Simulation summary

When Sc4AsSe3 (#65) (under uniaxial strain of +1.5% in the [010] direction) is calculated with WC, the electronic density of states near the Fermi level (within about 0.2 eV) is 0.506 states/eV per atom.
We ran r2SCAN on Ti2ZrSe5Te (#156) (ε_biax = -1.5% in the (0001) plane) and found that its electronic density of states near the Fermi level (within about 0.2 eV) is 0.221 states/eV per atom.
When USn (#194) is calculated with r2SCAN (remark: doubtful: it relaxed to a cell whose proportions differ from the given one's by over 8%), the electronic density of states near the Fermi level (within about 0.2 eV) is 1.290 states/eV per atom, the avg. Fermi velocity v_F is 2.907 10⁵ m/s, the electron spin polarization in an energy window around E_F is 38.14 % and the highest spin moment of any atom is 2.684 Bohr magnetons.
When HfNb2P (#63) (under 20 GPa) is calculated with LDA (VWN), the electronic density of states near the Fermi level (within about 0.2 eV) is 0.482 states/eV per atom.
When Al3BiTe2 (#139) is calculated with HSE06, the electronic density of states near the Fermi level (within about 0.2 eV) is 0.264 states/eV per atom.
We ran LDA (VWN) on NbS (#187) ([1-100] axis strained by +1.5%, remaining dimensions unchanged) and found that its electronic density of states near the Fermi level (within about 0.2 eV) is 0.641 states/eV per atom and its avg. Fermi velocity v_F is 5.490 10⁵ m/s.
When Al4N2AsSb (#115) (at the lattice parameters of Ga4N2AsSb) is calculated with LDA, the electronic density of states near the Fermi level (within about 0.2 eV) is 0.232 states/eV per atom.
We ran r2SCAN on Ti2VS2Se4 (#156) and found that its electronic density of states near the Fermi level (within about 0.2 eV) is 0.133 states/eV per atom, its electron spin polarization in an energy window around E_F is 47.17 % and its highest spin moment of any atom is 1.195 Bohr magnetons.
When ZrNb3N4 (Pm-3m) is calculated with r2SCAN, the electronic density of states near the Fermi level (within about 0.2 eV) is 0.467 states/eV per atom.
When Pd5Ag2Te (I4mm) is calculated with MS-B86bl, the electronic density of states near the Fermi level (within about 0.2 eV) is 0.464 states/eV per atom.
When La3Sb2Te (#164) is calculated with AM05, the electronic density of states near the Fermi level (within about 0.2 eV) is 0.370 states/eV per atom.
When D1a WNi4 (+3% biaxial strain in (110), no Poisson relaxation) is calculated with AM05, the electronic density of states near the Fermi level (within about 0.2 eV) is 1.032 states/eV per atom.
We ran LDA on VPd3 (Pm-3m) (+4.5% uniaxial strain along [001], other dimensions held) and found that its electronic density of states near the Fermi level (within about 0.2 eV) is 1.263 states/eV per atom, its electron spin polarization in an energy window around E_F is 88.26 % and its highest spin moment of any atom is 1.276 Bohr magnetons.
We ran AM05 on MnCrP2 (#194) (at the lattice parameters of MnWP2) and found that its electronic density of states near the Fermi level (within about 0.2 eV) is 0.698 states/eV per atom, its electron spin polarization in an energy window around E_F is -13.93 % and its highest spin moment of any atom is 1.810 Bohr magnetons.
When MoNi7 (#225) is calculated with HSE06 (remark: doubtful: the run may have ended in a false, metastable or unconverged electronic or spin state), the electronic density of states near the Fermi level (within about 0.2 eV) is 0.610 states/eV per atom, the electron spin polarization in an energy window around E_F is -5.79 % and the highest spin moment of any atom is 1.194 Bohr magnetons.
We ran GAM on CuB2SiO6 (R-3) and found that its electronic density of states near the Fermi level (within about 0.2 eV) is 0.476 states/eV per atom, its electron spin polarization in an energy window around E_F is -99.93 % and its highest spin moment of any atom is 0.580 Bohr magnetons.